Within PET-OMAD-S (machine-learned potential), In2CTe (No. 166) (at a pressure of 1 GPa) is found to have a volume per atom of 20 A^3/atom.